{"formula": "GaAs", "sg": "F-43m", "case": "interstitial Zn at the Ga core of the Frank partial of vacancy type, Burgers vector 1/3⟨111⟩, line along ⟨110⟩, fault plane (111), lowest core structure found, one defect per 16.0 Å of line", "xc": "r2SCAN", "remark": "not checked against measurements", "transition level above the bulk valence band (+2/0, in the bulk) [eV]": 0.55}
{"formula": "Si", "sg": "Fd-3m", "case": "Cu on Si's site at the Lomer edge dislocation, Burgers vector 1/2⟨110⟩, line along ⟨110⟩, glide plane (001), core structure: 5/7 ring, one defect per 15.4 Å of line", "xc": "r2SCAN", "remark": "not checked against measurements; the crystal between the cell's cores is strongly sheared", "transition level above the bulk valence band (0/-1, at the core) [eV]": 0.34, "transition level above the bulk valence band (+1/0, in the bulk) [eV]": 0.09, "transition level above the bulk valence band (0/-1, in the bulk) [eV]": 0.30, "transition level above the bulk valence band (-1/-2, in the bulk) [eV]": 0.74}
{"formula": "SiC", "sg": "F-43m", "case": "B on Si's site at the C core of the Lomer edge dislocation, Burgers vector 1/2⟨110⟩, line along ⟨110⟩, glide plane (001), core structure: 5/7 ring, one defect per 12.3 Å of line", "xc": "r2SCAN", "remark": "not checked against measurements; the crystal between the cell's cores is strongly sheared", "transition level above the bulk valence band (+1/0, at the core) [eV]": 0.56, "transition level above the bulk valence band (0/-1, at the core) [eV]": 0.88, "transition level above the bulk valence band (+1/0, in the bulk) [eV]": 0.01, "transition level above the bulk valence band (0/-1, in the bulk) [eV]": 0.13}